| Crystal | System | Theory | Remark | Result |
|---|---|---|---|---|
| nitrogen substituting for oxygen near the interface of amorphous SiO2 on amorphous InGaZnO4 | site with 1 Ga, 1 In and 1 Zn neighbors in amorphous InGaZnO4, 2.5 Å away from interface 1 | TASK | one site in one model; the glass itself may hold the carrier; includes a wider rearrangement of the stack; not converged with the cell's size; the same calculation in HSE06 missed its lab check | ε(+2/-1) − E_VBM, a-InGaZnO4 0.91 eV |
| an O vacancy with added H near the interface of amorphous HfO2 on amorphous InGaZnO4 | 2.0 Å into the amorphous InGaZnO4 from interface 2 | hybrid DFT (HSE06) | one site in one model; one charge is only metastable; the glass itself may hold the carrier; the passivant doesn't stay bonded at the defect; includes a wider rearrangement of the stack; its depth differs with its charge; this method missed its lab check | ε(+3/+2) − E_VBM, a-InGaZnO4 3.35 eV; ε(+3/+1) − E_VBM, a-InGaZnO4 2.78 eV |
| N on O's site with added F near the interface of amorphous Al2O3 on amorphous InGaZnO4 | 6.5 Å into the amorphous InGaZnO4 from interface 1 | HISS | one site in one model; the glass itself may hold the carrier; includes a wider rearrangement of the stack; its depth differs with its charge; the same calculation in HSE06 missed its lab check | ε(+2/-2) − E_VBM, a-InGaZnO4 3.02 eV; ε(+1/-2) − E_VBM, a-InGaZnO4 3.06 eV |